Computed values

When GaN (P63mc) at a doping level of 1.2×10²¹ cm⁻³ (2.78% substitution of Ga by Mn) (neutral dopants in a periodic supercell, lattice constants fixed at the undoped r2SCAN values, 3m site symmetry, without SOC) is calculated with TASK on r²SCAN geometries (remark: not checked against measurements; the valence band edge is ill-defined), the calculated mean energy of the majority-spin impurity band in the gap (above the valence band edge) is 0.87 eV, the calculated bottom of the majority-spin impurity band in the gap (above the valence band edge) is 0.63 eV, the calculated top of the majority-spin impurity band in the gap (above the valence band edge) is 1.12 eV, the filling of the majority-spin impurity band in the gap is 67 %, the share on Mn of the majority-spin impurity band in the gap is 49 % and the share on Mn's neighbors of the majority-spin impurity band in the gap is 31 %.
We ran TASK on r²SCAN geometries on C-doped GaP (F-43m, 7.7×10²⁰ cm⁻³, 3.12% of Ga sites substituted) (regularly spaced neutral dopants, constrained to the pristine r2SCAN cell, no SO coupling) (remark: not checked against measurements) and found that its calculated mean energy of the majority-spin impurity band in the gap (above the valence band edge) is 1.59 eV, its calculated bottom of the majority-spin impurity band in the gap (above the valence band edge) is 1.18 eV, its calculated top of the majority-spin impurity band in the gap (above the valence band edge) is 1.70 eV, its filling of the majority-spin impurity band in the gap is 75 %, its share on C of the majority-spin impurity band in the gap is 20 % and its share on C's neighbors of the majority-spin impurity band in the gap is 36 %.
We ran TASK on r²SCAN+rVV10 geometries on 2H-WSe2 (P63/mmc) with Re on 2% of the W sites (3.2×10²⁰ cm⁻³) (bulk layered crystal, periodic array of neutral dopants, at the undoped r2SCAN+rVV10 lattice, site symmetry mm2, no spin-orbit coupling) (remark: not checked against measurements; another form is close in energy, and other methods may prefer it) and found that its calculated mean energy of the majority-spin impurity band in the gap (above the valence band edge) is 0.91 eV, its calculated bottom of the majority-spin impurity band in the gap (above the valence band edge) is 0.88 eV, its calculated top of the majority-spin impurity band in the gap (above the valence band edge) is 0.93 eV, its filling of the majority-spin impurity band in the gap is 100 %, its share on Re of the majority-spin impurity band in the gap is 33 % and its share on Re's neighbors of the majority-spin impurity band in the gap is 13 %.
We ran r²SCAN on r²SCAN+rVV10 geometries on 2H-MoS$_2$:F (P63/mmc, [F] = 3.7×10²⁰ cm⁻³, 1% of S sites) (bulk layered crystal, periodic neutral dopants, undoped r2SCAN+rVV10 lattice, site symmetry m, no SOC) (remark: not checked against measurements; another form is close in energy, and other methods may prefer it) and found that its calculated mean energy of the majority-spin impurity band in the gap (above the valence band edge) is 0.27 eV, its calculated bottom of the majority-spin impurity band in the gap (above the valence band edge) is 0.26 eV, its calculated top of the majority-spin impurity band in the gap (above the valence band edge) is 0.28 eV, its filling of the majority-spin impurity band in the gap is 100 %, its share on F of the majority-spin impurity band in the gap is 6 % and its share on F's neighbors of the majority-spin impurity band in the gap is 63 %.
When W-doped rutile GeO$_2$ (P42/mnm) with 2.08% of the Ge sites substituted (7.5×10²⁰ cm⁻³) (neutral-dopant supercell, cell held at the pristine r2SCAN lattice, point symmetry mmm at the site, spin-orbit coupling omitted) is calculated with r²SCAN (remark: not checked against measurements; another form is close in energy, and other methods may prefer it; dopant states pin the Fermi level, so the carrier count is an estimate), the calculated mean energy of the majority-spin impurity band in the gap (above the valence band edge) is 1.65 eV, the calculated bottom of the majority-spin impurity band in the gap (above the valence band edge) is 1.64 eV, the calculated top of the majority-spin impurity band in the gap (above the valence band edge) is 1.65 eV, the filling of the majority-spin impurity band in the gap is 100 %, the share on W of the majority-spin impurity band in the gap is 78 % and the share on W's neighbors of the majority-spin impurity band in the gap is 6 %.
We ran HSE06 on r²SCAN geometries on aluminum-doped diamond (Fd-3m, 0.781% of C sites substituted, 1.4×10²¹ cm⁻³) (regularly spaced neutral dopants, constrained to the pristine r2SCAN cell, no SO coupling) (remark: not checked against measurements; its carriers are neither clearly free nor bound; the valence band edge is ill-defined) and found that its calculated mean energy of the majority-spin impurity band in the gap (above the valence band edge) is 0.07 eV, its calculated bottom of the majority-spin impurity band in the gap (above the valence band edge) is -0.10 eV, its calculated top of the majority-spin impurity band in the gap (above the valence band edge) is 0.35 eV, its filling of the majority-spin impurity band in the gap is 100 %, its share on Al of the majority-spin impurity band in the gap is 11 % and its share on Al's neighbors of the majority-spin impurity band in the gap is 28 %.
When 2H-WS2 (P63/mmc) with Cl on 2.08% of the S sites (7.7×10²⁰ cm⁻³) (bulk layered crystal, periodic array of neutral dopants, at the undoped r2SCAN+rVV10 lattice, site symmetry 3m, no spin-orbit coupling) is calculated with TASK on r²SCAN+rVV10 geometries (remark: not checked against measurements; another form is close in energy, and other methods may prefer it; its carriers are neither clearly free nor bound), the calculated mean energy of the majority-spin impurity band in the gap (above the valence band edge) is 1.35 eV, the calculated bottom of the majority-spin impurity band in the gap (above the valence band edge) is 1.09 eV, the calculated top of the majority-spin impurity band in the gap (above the valence band edge) is 1.46 eV, the filling of the majority-spin impurity band in the gap is 43 %, the share on Cl of the majority-spin impurity band in the gap is 8 % and the share on Cl's neighbors of the majority-spin impurity band in the gap is 55 %.
We ran TASK on r²SCAN+rVV10 geometries on 2H-MoSe$_2$:Br (P63/mmc, [Br] = 6.7×10²⁰ cm⁻³, 2.08% of Se sites) (periodically doped bulk layered solid, neutral dopants, cell held at the pristine r2SCAN+rVV10 size and shape, no spin-orbit interaction) (remark: not checked against measurements; its carriers are neither clearly free nor bound) and found that its calculated mean energy of the majority-spin impurity band in the gap (above the valence band edge) is 1.17 eV, its calculated bottom of the majority-spin impurity band in the gap (above the valence band edge) is 0.98 eV, its calculated top of the majority-spin impurity band in the gap (above the valence band edge) is 1.26 eV, its filling of the majority-spin impurity band in the gap is 48 %, its share on Br of the majority-spin impurity band in the gap is 6 % and its share on Br's neighbors of the majority-spin impurity band in the gap is 59 %.
We ran HSE06 on r²SCAN geometries on GaN (P63mc) at a doping level of 1.2×10²¹ cm⁻³ (2.78% substitution of Ga by Ti) (neutral dopants repeated periodically, r2SCAN lattice constants of the undoped host, site symmetry m (C$_s$), SOC neglected) (remark: not checked against measurements; another form is close in energy, and other methods may prefer it) and found that its calculated mean energy of the majority-spin impurity band in the gap (above the valence band edge) is 2.49 eV, its calculated bottom of the majority-spin impurity band in the gap (above the valence band edge) is 2.44 eV, its calculated top of the majority-spin impurity band in the gap (above the valence band edge) is 2.55 eV, its filling of the majority-spin impurity band in the gap is 100 %, its share on Ti of the majority-spin impurity band in the gap is 82 % and its share on Ti's neighbors of the majority-spin impurity band in the gap is 6 %.